Computed values

With DFT-PBE, we obtain for Nb substituting for Ta in HfTaSi (Fmmm) (25% Nb) a density of states N(E) averaged over approximately E_F ± 0.4 eV of 0.538 states/eV per atom. With WC, we obtain for the (100) facet of GeSiO₄ (No. 65) (9.2 Å thick film) an electron affinity of 5.24 eV. With DFT (LDA), we obtain for the (100) facet of MoTi (No. 65) (9.5 Å thick film) a density of states N(E) averaged over approximately E_F ± 0.2 eV of 1.352 states/eV per atom. With HSE06@PBE, we obtain for Pb_{Sn} in herzenbergite (SnS) (1-in-16 replacement) a calculated widest DOS gap near the Fermi level E_F of 1.346 eV and a calculated occupied-unoccupied gap of 1.346 eV. When undoped SnS (Pnma) is measured, the band gap is 1.1 eV. Calculations on Ag_{Ru} in Ru₂NbTi (No. 225) (1-in-16 replacement) with DFT-PBE yield a ΔE_sub of 1.78 eV. Calculations on an ultrathin sheet of MoWSe₃Te (No. 10) (number of layers: 2) with DFT (LDA) yield an IP of 5.47 eV. With DFT (r2SCAN), we obtain for TiSi₃O₈ (No. 81) a calculated band gap of 4.95 eV. Calculations on V_{Si}[0] in CuZrSiAs (No. 129) (32-site supercell, all Δμ = 0 relative to the elemental phases) with rev-vdW-DF2 (remark: doubtful: it includes the strain energy of another functional's geometry) yield a defect formation enthalpy ΔH_f of 1.84 eV. With DFT (r2SCAN), we obtain for I_{S} (site 1 of 3) in a sheet of Sn₂TaS₃Se₃ (1-in-9 replacement) a ΔE_sub of 0.10 eV. Calculations on HfZrSi2O8 (I-4) with HSE06@PBE yield a calculated widest DOS gap near the Fermi level E_F of 6.521 eV and a calculated occupied-unoccupied gap of 6.521 eV. With rev-vdW-DF2, we obtain for the (101) facet of CuO (No. 131) (5.0 Å thick film) a density of states N(E) averaged over approximately E_F ± 0.2 eV of 0.596 states/eV per atom. Calculations on Zr2Pt2Si3Ge (Pm) with MACE-MPA-0 (machine-learned potential) yield a Voigt–Reuss–Hill shear modulus of 36.92 GPa, a VRH-averaged elastic modulus E of 99.20 GPa, a highest Gamma-point phonon wavenumber of the calculated cell of 348.0 1/cm and an E_mix (ref. ZrPtSi₂ and ZrPtGe₂, both Pmn21) of 10.46 meV/atom. With rev-vdW-DF2, we obtain for SnO (No. 31) a harmonic average of the effective mass of holes over crystal directions of 0.879 m₀. Calculations on Cr₂CdS₄ thiospinel with DFT-PBE yield a volumetric mass density of 4.172 g/cm³, an average nearest-neighbor distance of 2.437 Å, a unit-cell parameter a of 10.31 Å and a Cd–neighbour distance averaged over the 4 closest atoms of 2.522 Å. Experiment gives Cr2CdS4 (Fd-3m) a density of 4.23 g/cm³ (spinel) and a = 10.21 Å (spinel). Calculations on V_{N}[0] in wurtzite GaN (No. 186) (36-atom supercell at +2% (0001) epitaxial strain) with DFT-PBEsol yield an average outward movement of the atoms coordinating the defect site of -0.039 Å and a maximum change in position of a host atom of 0.116 Å. With PET-OMAD-S (machine-learned potential), we obtain for Ga₂In₂AsP₃ (No. 42) an E_mix (ref. InGaP₂ and InGaAs₂, both P4̄m2) of 1.983 meV/atom.